- gold (Au), substitutional Ti: GGA-PBEsol (remark: this method missed its lab check) elastic dipole P, with P_ij = P δ_ij (positive for expansion of the host) -1.5 eV
- zinc-blende SiGe, Si-site Ta, an ordered alloy, in its lowest form at each charge: r²SCAN (remark: not checked against measurements) principal value of the isotropic elastic dipole tensor, P, for q = -1 and E_F = E_VBM (positive = expansive) 5.7 eV
- magnesium oxide (MgO), Mg-site Fe, in its lowest form at each charge: r²SCAN (remark: the supercell may bias an open shell's anisotropy; not checked against measurements) principal value of the isotropic elastic dipole tensor, P, for q = +1 and E_F = E_VBM (positive = expansive) 0.7 eV
- 3C-SiC (space group F-43m), interstitial Na, in the lowest form on its migration path: HSE (remark: not checked against measurements) principal value of the isotropic elastic dipole tensor, P, for q = +1 and E_F = E_VBM (positive = expansive) 20.5 eV
- silicon (Si), vacancy, in its lowest form at each charge: r²SCAN principal value of the isotropic elastic dipole tensor, P, for q = +2 and E_F = E_VBM (positive = expansive) -2.6 eV
- platinum (Pt), substitutional In: GGA-PBEsol (remark: this method missed its lab check) elastic dipole P, with P_ij = P δ_ij (positive for expansion of the host) 6.3 eV
- fluorite-type cobalt disilicide (space group Fm-3m, cubic), Co-site Mg: RPBE (remark: not checked against measurements) elastic dipole P, with P_ij = P δ_ij (positive for expansion of the host) 16.9 eV
- fluorite-type nickel disilicide, missing Si atom: RPBE (remark: not checked against measurements) elastic dipole P, with P_ij = P δ_ij (positive for expansion of the host) -7.1 eV
- aluminum (Al), substitutional Fe: r²SCAN (remark: the same calculation in PBEsol missed its lab check) elastic dipole P, with P_ij = P δ_ij (positive for expansion of the host) -4.4 eV
- beta-nickel monoaluminide, Ni-site vanadium: RPBE (remark: not checked against measurements) elastic dipole P, with P_ij = P δ_ij (positive for expansion of the host) 6.1 eV
- diamond-cubic Ge (space group Fd-3m), C on Ge's site, in its lowest form at each charge: HSE one third of the trace of the isotropic elastic dipole tensor, Tr(P)/3, in the 0 charge state (positive if the defect expands the lattice) -12.8 eV
- gallium arsenide (GaAs), Ga-site Ti, in its lowest form at each charge: HSE principal value of the isotropic elastic dipole tensor, P, for q = -1 and E_F = E_VBM (positive = expansive) 3.6 eV
- B2 ruthenium aluminide, Al-site Cu: RPBE (remark: not checked against measurements) elastic dipole P, with P_ij = P δ_ij (positive for expansion of the host) -1.3 eV
- titanium nitride (TiN), Ti-site Ir: RPBE (remark: not checked against measurements) elastic dipole P, with P_ij = P δ_ij (positive for expansion of the host) 3.8 eV
- rhodium (Rh), substitutional Pt: GGA-PBEsol (remark: this method missed its lab check) elastic dipole P, with P_ij = P δ_ij (positive for expansion of the host) 2.8 eV
- indium phosphide (InP), Ge interstitial, in the lowest form on its migration path: HSE (remark: the same calculation in r2SCAN missed its lab check) principal value of the isotropic elastic dipole tensor, P, for q = +2 and E_F = E_VBM (positive = expansive) 10.6 eV
- silver (Ag), substitutional Si: r²SCAN (remark: the same calculation in PBEsol missed its lab check) elastic dipole P, with P_ij = P δ_ij (positive for expansion of the host) -1.8 eV
- cubic diamond (carbon), substitutional Ge, in its lowest form at each charge: HSE one third of the trace of the isotropic elastic dipole tensor, Tr(P)/3, in the 0 charge state (positive if the defect expands the lattice) 31.8 eV
- tungsten (W), substitutional Sn: GGA-PBEsol (remark: this method missed its lab check) elastic dipole P, with P_ij = P δ_ij (positive for expansion of the host) 6.9 eV
- bcc tantalum, substitutional Pd: RPBE (remark: the same calculation in PBEsol missed its lab check) elastic dipole P, with P_ij = P δ_ij (positive for expansion of the host) -4.2 eV
- bcc Fe (space group Im-3m), S on Fe's site: RPBE (remark: this method missed its lab check) elastic dipole P, with P_ij = P δ_ij (positive for expansion of the host) 3.4 eV
- rock-salt titanium carbide (space group Fm-3m, cubic), missing Ti atom: RPBE (remark: not checked against measurements) elastic dipole P, with P_ij = P δ_ij (positive for expansion of the host) -0.7 eV
- B1 zirconium nitride, Zr-site Y: RPBE (remark: not checked against measurements) elastic dipole P, with P_ij = P δ_ij (positive for expansion of the host) 6.3 eV
- Mo (space group Im-3m), Pd on Mo's site: GGA-PBEsol (remark: this method missed its lab check) elastic dipole P, with P_ij = P δ_ij (positive for expansion of the host) -1.1 eV